C15 LaPt2 (Fd-3m)
functional: r2SCAN meta-GGA
interband part of Im ε(ω) at a photon energy of 3 eV: 18
interband part of Im ε(ω) at a photon energy of 5 eV: 9.7

Rb2CeW3O12 (R-3m)
functional: r2SCAN shifted to the HSE06 gap
photon energy hν at the 1 per micron onset of direct absorption: 3.72 eV
calculated absorption threshold measured from the band-gap energy: 0.39 eV
photon energy hν at the 10 per micron onset of direct absorption: 3.98 eV
α_dir(589 nm): 0.00 per μm
limiting efficiency of a 0.5-micrometre-thick solar cell based on the direct absorption spectrum: 0.6 %

FrRbAu4P2 (I-4m2)
functional: r2SCAN+rVV10
average electron effective mass: 0.23 m₀

Pt12TiY3 (P4/mmm)
functional: r2SCAN meta-GGA
interband part of Im ε(ω) at a photon energy of 3 eV: 22
interband part of Im ε(ω) at a photon energy of 5 eV: 10

Bi2NbZr8 (C2/m)
functional: r2SCAN meta-GGA
real part of the dielectric constant at a wavelength of 633 nm: -1.1
optical dielectric constant (imaginary part, 633 nm): 25

K3PmDy2S6 (C2/m)
functional: r2SCAN+rVV10
remark: 4f levels left out
E_hull: 2 meV/atom
density: 4.16 g/cm³

ScNi3Si2 (P6/mmm)
functional: r2SCAN meta-GGA
interband part of Im ε(ω) at a photon energy of 3 eV: 12
interband part of Im ε(ω) at a photon energy of 5 eV: 7.8

AlHg2LiS4 (I-4)
functional: r2SCAN meta-GGA
nearest-neighbour Al–S distance: 2.26 angstrom
nearest-neighbour Li–S distance: 2.41 angstrom
nearest-neighbour Hg–S distance: 2.56 angstrom